First-principles data

At the r2SCAN level, the (11-20) surface of Rb3OI in P63/mmc (7.7 Å film) shows an electron affinity of 0.82 eV.
At the r2SCAN level, the Cu<sub>2</sub>CdSiS<sub>2</sub>Se<sub>2</sub>(110) surface in Fmm2 (8.3 Å slab) shows an electron affinity of 5.08 eV.
According to HISS, a film, in (100) orientation, of AlB<sub>2</sub>P<sub>2</sub>As (≈9-Å-thick layer, indices in the ordered crystal's lattice basis) has an electron affinity of 5.01 eV.
At the PBEsol level, the Zn<sub>3</sub>S<sub>2</sub>Se(110) surface in Cmc2<sub>1</sub> (11.3 Å slab) shows an electron affinity of 3.68 eV.
According to LDA, the CdPbO<sub>3</sub>(0001) surface in R-3 (10.0 Å slab) has an electron affinity of 5.96 eV.
According to PBEsol, the ordered BeSe<sub>0.5</sub>Te<sub>0.5</sub>(110) surface in I-42d (7.6 Å slab) has an electron affinity of 3.63 eV.
At the HSE06 level, neutral Pb on the Se site (next to 3 Pb) in a sheet of PbSnSe<sub>2</sub> (supercell size: 36 atoms) (remark: doubtful) shows an electron affinity of 5.20 eV.
At the PBEsol level, the Mg<sub>2</sub>CdTe<sub>3</sub>(010) surface in Cc (13.7 Å slab) shows an electron affinity of 3.71 eV.
According to HISS, the SnGe<sub>4</sub>S<sub>2</sub>Se<sub>3</sub>(11-20) surface in R3m (7.8 Å slab) (remark: doubtful: the cells may differ in a second way, such as a distortion that only some of them made, so their differences needn't come from the stated change) has an electron affinity of 3.86 eV.
At the r2SCAN level, the (111) surface of vacancy-ordered double perovskite Cs2TeCl6 in Fm-3m (12.0 Å film) shows an electron affinity of 3.22 eV.
According to HSE06, a (11-20) film of Ca2SF2 (about 10 Å thick (on the ordered crystal's own axes)) has an electron affinity of 1.27 eV.
At the LDA level, the ordered Cd<sub>0.5</sub>Zn<sub>0.5</sub>S(100) surface in P-4m2 (5.9 Å slab) shows an electron affinity of 3.87 eV.